First-principles data

Q: What does r²SCAN give for Y3Pt8Ag [R3m]?
A: The compression modulus is 174 GPa.

Q: What does HSE give for K2Sn(SH)6 [R-3]?
A: The calculated bandgap is 3.1 eV.